Simulation summary

Calculations on a Mg3SSeTe(100) slab (Imm2) (6.4-Å-thick slab) with PBE+D3(BJ) yield an ionization potential of 5.32 eV.
Calculations on a (110)-oriented surface of IrMn (No. 123) (3.7 Å film) with GGA-PBE (remark: doubtful: it includes the strain energy of another functional's geometry) yield a surface energy γ of 2.60 J m⁻².
With r²SCAN, we obtain for a neutral Al vacancy in GaAl2AsSb2 (Cm) (30-atom cell, from the pure elements) (remark: doubtful) a formation enthalpy of 3.06 eV.
Calculations on Si substituting for Bi in Bi2Ti4O11 (C2/m) (1 in 4) with GGA-PBE yield a substitution energy of -0.73 eV.